DFT results

Task: estimate the DFT-r2SCAN result for a neutral S antisite on the Se site (S_{Se}) (site 3 of 3) in trigonal ZnCd5S3Se3 (P3m1) (36-atom simulation cell).
Answer: mean outward shift of the defect site's first shell of neighbours -0.086 Å and largest shift of a host atom 0.097 Å

Q: What does DFT-PBEsol give for rhombohedral NiPdPtFe (R3m)?
A: The bulk modulus is 222 GPa.

Task: estimate the DFT-r2SCAN result for a rhenium atom occupying a tin lattice site in alpha-SnS (1 out of 16).
Answer: net spin moment of the cell 1 μB and largest spin moment on one atom 0.698 μB

Task: estimate the DFT-HSE06 result for the (0 1 0) surface plane of monoclinic Rb4CsF5 (C2/m) (8.0 Å thick film).
Answer: surface energy 0.30 J/m2

Task: estimate the DFT-r2SCAN result for a neutral Sb antisite on the As site (Sb_{As}) in trigonal Al6P3AsSb2 (P3m1) (48-atom simulation cell).
Answer: theoretical widest gap near the Fermi level 0.492 eV and theoretical gap between filled and empty levels 0.492 eV

Q: What does DFT-PBEsol give for Cr substituting for Al in Ti5Al2C3 (R-3m) (1 in 8)?
A: The density of states within about 0.4 eV of the Fermi level is 0.437 states/eV per atom, the spin polarisation near the Fermi level is 3.94 %, the net spin moment of the cell is 3.744 μB and the largest spin moment on one atom is 3.226 μB.

Q: What does DFT-HSE06 give for the (0 0 1) surface plane of tetragonal Co4LaB4 (P42/n) (7.5 Å thick film)?
A: The density of states within about 0.2 eV of the Fermi level is 0.309 states/eV per atom.

Q: What does DFT-r2SCAN give for a neutral Bi vacancy (V_{Bi}) (12-fold site) in tetragonal Bi3Ba7O2 (I4/mmm) (24-atom simulation cell)?
A: The mean outward shift of the defect site's first shell of neighbours is 0.026 Å and the largest shift of a host atom is 0.039 Å.

Task: estimate the DFT-HSE06 result for orthorhombic Ga2IrV3Zr2 (Imm2) (remark: doubtful: it includes the strain energy of another functional's geometry).
Answer: formation energy -0.35 eV/atom

Task: estimate the DFT-PBEsol result for tetragonal Ga2Rh2Sr (I4/mmm) (remark: without LO-TO splitting).
Answer: highest zone-center phonon frequency 257 cm-1

Task: estimate the PET-OMAD-S (machine-learned potential) result for the (1 1 0) surface plane of tetragonal Ga3RhSc4 (P4/mmm) (11.6 Å thick film).
Answer: surface energy 1.35 J/m2

Task: estimate the rev-vdW-DF2 result for monoclinic W6S8Te3Se (Cm).
Answer: volume 20.5 Å³/atom

Q: What does r2SCAN+rVV10 give for a sheet of monoclinic CrHfS2Te2 (P2/m) (layer count 2)?
A: The density of states within about 0.2 eV of the Fermi level is 0.347 states/eV per atom, the spin polarisation near the Fermi level is 49.46 % and the largest spin moment on one atom is 2.941 μB.

Task: estimate the HISS result for the (1 0 0) surface plane of tetragonal BiTi2Hf2Sb (I4mm) (5.9 Å thick film) (remark: doubtful: the cells may differ in a second way, such as a distortion that only some of them made, so their differences needn't come from the stated change).
Answer: work function 3.98 eV

Task: estimate the DFT-r2SCAN result for Br substituting for Se in Cu3AsSe4 (P-43m) (1 in 16).
Answer: density of states within about 0.4 eV of the Fermi level 0.440 states/eV per atom

Q: What does SevenNet-0 (machine-learned potential) give for monoclinic Ru3Ba2O10 (C2/m)?
A: The bulk modulus is 58 GPa.